DFT results

MoZn₂Al in No. 123 | r²SCAN | volume 14.2 Å³/atom
YSc₂AgC in No. 123 | r²SCAN | volume 20.0 Å³/atom
MgAu₅Bi in No. 123 | r²SCAN | volume 20.3 Å³/atom
Ba₄YMg₅ in No. 123 | r²SCAN | volume 38.4 Å³/atom
La2Ir4Ge3P in P-4m2 | r²SCAN | volume 18.4 Å³/atom
ZrTiSbP in No. 186 | r²SCAN | volume 19.6 Å³/atom
Sm₂Re₃Si₅ in No. 128 | r²SCAN | volume 16.9 Å³/atom
NiRuF₅ in No. 15 | r2SCAN+U | volume 13.7 Å³/atom